DFT results

monoclinic ZrO2, space group P21/c, doped with holmium (12.5% of cation sites) and containing 3.12% compensating oxygen vacancies, stress-free, one quasi-random Zr28Ho4O62 cell by r²SCAN+rVV10 → ECN of Ho 6.6, average first-shell bond length of Ho 2.280 angstrom, ECN of Zr 6.5, average first-shell bond length of Zr 2.136 angstrom, ECN of O 3.4, average first-shell bond length of O 2.148 angstrom